First-principles data

DFT (PBEsol) predicts that SnHfGeSiO$_8$ in C2 has an energy of mixing from Sn2GeSiO8 and Hf2GeSiO8 in the I-4 structure of -7.187 meV/atom.